With r2SCAN meta-GGA, we obtain for interstitial O solute at an asymmetric Σ23 40.5° grain boundary in bcc Mo with (5 -14 3)/(-5 -13 6) boundary planes (site ranked 82 of 86 by stability with a machine-learned interatomic potential (1 = most stable), 0.66 solute atoms/nm²) (remark: not checked against measurements) a segregation energy E_seg, referenced to the lowest-energy site in bulk Mo (negative means segregation is favorable) of -0.32 eV.